Calculated properties

Formula  Space group  lab value  Functional  Result
tetragonal PtPd3Si4  P4mm, #99  -  PET-OMat-S (machine-learned potential)  stiffness matrix element C44 66.30 GPa; νH 0.357
trigonal Sr3ZrTi2O9  P-3m1, #164  -  rigid-ion Morse (force field)  stiffness matrix element C44 88.08 GPa
Se2MoO9  P-3m1  -  PET-OMat-S (machine-learned potential)  stiffness matrix element C44 161.0 GPa
AgCu2Al  R3m  -  PET-OMAD-S (machine-learned potential)  stiffness matrix element C44 23.33 GPa; νH 0.407; aggregate compressional wave velocity VP 4.473 km/s; aggregate shear-wave velocity VS 1.774 km/s; Debye temperature derived from elastic moduli 251.7 K
trigonal MgCd3Zn2S6  P3m1, #156  -  PET-OMat-S+D3(BJ) (machine-learned potential)  stiffness matrix element C44 16.94 GPa; νH 0.354; aggregate compressional wave velocity VP 4.633 km/s; aggregate shear-wave velocity VS 2.201 km/s; Debye temperature derived from elastic moduli 260.3 K
hexagonal Pd8In3Sn  P-6m2, #187  -  MACE-MPA-0 (machine-learned potential)  stiffness matrix element C44 13.23 GPa; νH 0.405; aggregate compressional wave velocity VP 3.803 km/s; aggregate shear-wave velocity VS 1.518 km/s; Debye temperature derived from elastic moduli 198.0 K
rhombohedral KSbO2  R-3m, #166  -  MACE-MPA-0 (machine-learned potential)  stiffness matrix element C44 27.38 GPa; νH 0.304; aggregate compressional wave velocity VP 4.981 km/s; aggregate shear-wave velocity VS 2.645 km/s; Debye temperature derived from elastic moduli 340.1 K
rhombohedral Sn2PbSi  R3m, #160  -  PET-OMAD-S (machine-learned potential)  stiffness matrix element C44 16.69 GPa; νH 0.306; aggregate compressional wave velocity VP 3.306 km/s; aggregate shear-wave velocity VS 1.748 km/s; Debye temperature derived from elastic moduli 182.9 K
rhombohedral ordered Sn0.4Ge0.2Si0.4  R3m, #160  -  MACE-MPA-0 (machine-learned potential)  stiffness matrix element C44 18.48 GPa
rhombohedral SnSb2O6  R3, #146  -  SevenNet-l3i5 (machine-learned potential)  stiffness matrix element C44 23.67 GPa; νH 0.329; aggregate compressional wave velocity VP 3.308 km/s; aggregate shear-wave velocity VS 1.669 km/s; Debye temperature derived from elastic moduli 222.8 K
bcc molybdenum  -  C44 110 GPa (single crystal, 293 K, ultrasonic)  LDA  stiffness matrix element C44 111.8 GPa
trigonal In4TeSe2S  P3m1, #156  -  PET-OMat-S+D3(BJ) (machine-learned potential)  stiffness matrix element C44 8.12 GPa